Al₈Fe₂La (Pbam, No. 55)
functional: DFT-r2SCAN
elastic constant (C11): 206 GPa
elastic constant (C12): 46.5 GPa
elastic constant (C13): 38.5 GPa
elastic constant (C22): 182 GPa
elastic constant (C23): 59.3 GPa
elastic constant (C33): 193 GPa

MgBi₂O₅ (P2₁/c, No. 14)
functional: DFT-r2SCAN
elastic constant (C11): 138 GPa
elastic constant (C12): 61.2 GPa
elastic constant (C13): 37.0 GPa
elastic constant (C22): 204 GPa
elastic constant (C23): 48.0 GPa
elastic constant (C33): 99.1 GPa

TiS₃ (P2₁/m, No. 11)
functional: r2SCAN+rVV10
elastic constant (C11): 115 GPa
elastic constant (C12): 22.0 GPa
elastic constant (C13): 9.6 GPa
elastic constant (C22): 176 GPa
elastic constant (C23): 16.8 GPa
elastic constant (C33): 57.3 GPa

Zn₃AuCo₂ (Cmmm, No. 65)
functional: DFT-r2SCAN
elastic constant (C44): 76.0 GPa
elastic constant (C55): 92.5 GPa
elastic constant (C66): 68.6 GPa

C₁₂H₃₂Se₂Si₄ (P1̄, No. 2)
functional: r2SCAN+rVV10
elastic constant (C24): -0.7 GPa
elastic constant (C25): -0.7 GPa
elastic constant (C26): -2.3 GPa
elastic constant (C34): 3.5 GPa
elastic constant (C35): 1.3 GPa
elastic constant (C36): -0.3 GPa

AlBa₂H₇ (C2/c, No. 15)
functional: DFT-r2SCAN
elastic constant (C44): 20.4 GPa
elastic constant (C55): 24.1 GPa
elastic constant (C66): 20.2 GPa
elastic constant (C15): -3.0 GPa
elastic constant (C25): -0.8 GPa
elastic constant (C35): 6.8 GPa

PdSi₃P₂ (P1, No. 1)
functional: DFT-r2SCAN
elastic constant (C11): 175 GPa
elastic constant (C12): 70.6 GPa
elastic constant (C13): 90.1 GPa
elastic constant (C22): 237 GPa
elastic constant (C23): 56.2 GPa
elastic constant (C33): 205 GPa

AlCuSr (C2/m, No. 12)
functional: DFT-r2SCAN
elastic constant (C46): 8.3 GPa

Cr3SiB4 (Pmmm)
functional: DFT-r2SCAN
elastic constant (C44): 160 GPa
elastic constant (C55): 126 GPa
elastic constant (C66): 184 GPa

Ac3ScP2N6 (P-3m1)
functional: DFT-r2SCAN
elastic constant (C11): 272 GPa
elastic constant (C12): 84.3 GPa
elastic constant (C13): 65.9 GPa
elastic constant (C33): 217 GPa
elastic constant (C44): 60.9 GPa
elastic constant (C14): 17.7 GPa

CH₇CuN₉ (C2/c, No. 15)
functional: r2SCAN+rVV10
elastic constant (C44): 14.7 GPa
elastic constant (C55): 28.8 GPa
elastic constant (C66): 12.5 GPa
elastic constant (C15): 17.3 GPa
elastic constant (C25): 8.7 GPa
elastic constant (C35): 26.5 GPa

BiAlS (C2/m)
functional: r2SCAN+rVV10
elastic constant (C11): 46.0 GPa
elastic constant (C12): 0.1 GPa
elastic constant (C13): 17.2 GPa
elastic constant (C22): 111 GPa
elastic constant (C23): 1.4 GPa
elastic constant (C33): 26.5 GPa

Ti₃LaBa₂O₉ (Cmmm, No. 65)
functional: r2SCAN+U
elastic constant (C11): 329 GPa
elastic constant (C12): 109 GPa
elastic constant (C13): 118 GPa
elastic constant (C22): 320 GPa
elastic constant (C23): 121 GPa
elastic constant (C33): 322 GPa

AlGaCu (F4̄3m, No. 216)
functional: DFT-r2SCAN
elastic constant (C11): 159 GPa
elastic constant (C12): 78.8 GPa
elastic constant (C44): 64.9 GPa

NH₄AsO₂ (P2₁/c, No. 14)
functional: r2SCAN+rVV10
elastic constant (C46): 6.8 GPa

MnGa2Te3S (P1)
functional: r2SCAN+rVV10
elastic constant (C45): -0.5 GPa
elastic constant (C46): -0.4 GPa
elastic constant (C56): 1.2 GPa